Calculations on the iron tungsten boride FeWB4 in Immm with DFT-r2SCAN (remark: doubtful) yield a formation enthalpy of -0.06 eV/atom.
With LDA+SOC, we obtain for Re2STe3 in P-3m1 a N(E) within ~0.4 eV of E_F of 0.797 states/eV per atom.